Compound, Space group, Case, Method, Remark, Typical distance from Ca to the nearest Ca [Å], Typical distance from Ca to the nearest Al [Å], Typical distance from Al to the nearest Al [Å]
Al2Ca intermetallic, "Fd-3m, cubic", "randomly distributed Al vacancies, c = 5.9/100 per lattice site, or 9% relative to Al sites only", PBEsol, -, 3.42, 3.26, 2.78
Al4Ca intermetallic, "I4/mmm, tetragonal", "randomly distributed Ca_Al substitutional defects, c = 6.0/100 per lattice site, or 8% relative to Al sites only", PBEsol, the lattice partly rebuilt itself on relaxing, 3.62, 3.10, 2.62